A (1 2 1) slab of tetragonal Zn4Ni [I4/m, tetragonal] (spin-restricted) was studied in r2SCAN, where its surface energy equals 1.1 J/m2.
monoclinic Co3MnB4 [Pm, monoclinic] was studied in r2SCAN, where its surface energy of the lowest termination of the easiest face equals 2.73 J/m².
Within r2SCAN, Ca4Bi2O [I4/mmm] is found to have an energy of formation of -1.7 eV/atom.
Within r²SCAN+rVV10, the (100) surface of Ta2PtSe7 [C2/m] is found to have a surface energy of 0.2 J/m2.